gas-phase dissociative ionization e⁻ + BH(NHMe)2 → B(NHMe)2⁺ + H + 2 e⁻ / PBE0-D3(BJ)//ωB97X-D3(BJ) (remark: not checked against measurements) / thermochemical threshold at 0 K 9.83 eV